First-principles data

According to LAK on r2SCAN geometries, an H atom (of a hydroxyl; nearest O at 0.979 and 1.85 Å; its O has Ga at 1.90 Å (which has 4 O), Ga at 2.24 Å (5 O), Zn at 2.28 Å (4 O)) at interstitial H (charge +1; as a hydroxyl; nearest metals Ga at 2.4 Å, Zn at 2.5 Å, Zn at 2.5 Å, Zn at 2.7 Å and Zn at 2.7 Å) in amorphous Ga-Zn oxide (Ga:Zn = 1:2) (remark: such values missed their lab check, which had only other elements; a learned potential made the glass; includes a lasting rearrangement of the glass) has a quadrupolar coupling C_Q(²H) of 0.246 MHz and an asymmetry parameter η of the electric field gradient tensor of 0.07.
At the HSE06 on r2SCAN geometries level, an H atom (neighbours In at 1.79 Å (which has 4 O), Zn at 1.81 Å (4 O); nearest O at 2.48 and 2.73 Å) at an O vacancy holding one H (charge +1; as H on metal; the missing O was bonded to 2 In and 1 Zn; nearest metals Zn at 1.8 Å, In at 2.1 Å, In at 2.6 Å, In at 3.7 Å and Zn at 3.8 Å) in amorphous In-Zn mixed oxide with a molar In-to-Zn ratio of 2:1 (remark: such values missed their lab check, which had only other elements; a learned potential made the glass; includes a lasting rearrangement of the glass) shows a quadrupolar coupling C_Q(²H) of 0.063 MHz and an asymmetry parameter η of the electric field gradient tensor of 0.35.
At the r2SCAN meta-GGA level, an H atom (of a hydroxyl; nearest O at 0.965 and 2.69 Å; its O has Zn at 2.05 Å (which has 4 O), Zn at 2.13 Å (4 O), Zn at 2.47 Å (5 O)) at interstitial H (charge -1; as a hydroxyl; nearest metals Zn at 2.4 Å, Zn at 2.6 Å, Zn at 2.7 Å, Zn at 2.7 Å and Zn at 2.7 Å) in amorphous Ga-Zn mixed oxide with a molar Ga-to-Zn ratio of 1:5 (remark: such values missed their lab check, which had only other elements; a learned potential made the glass; metals trap two of the electrons, and in HSE06 such forms are almost never as stable as charge +1; includes a lasting rearrangement of the glass) shows a quadrupolar coupling C_Q(²H) of 0.308 MHz and an asymmetry parameter η of the electric field gradient tensor of 0.02.
At the r2SCAN meta-GGA level, an H atom (neighbours In at 1.92 Å (which has 4 O), In at 2.03 Å (5 O); nearest O at 2.73 and 2.90 Å) at an O vacancy holding one H (charge +1; as H on metal; the missing O was bonded to 3 In and 1 Zn; nearest metals In at 2.2 Å, In at 2.3 Å, Zn at 2.5 Å, In at 2.6 Å and Ga at 3.3 Å) in amorphous In-Ga-Zn oxide (In:Ga:Zn = 4:1:1) (remark: such values missed their lab check, which had only other elements; a learned potential made the glass) shows a quadrupolar coupling C_Q(²H) of 0.029 MHz and an asymmetry parameter η of the electric field gradient tensor of 0.84.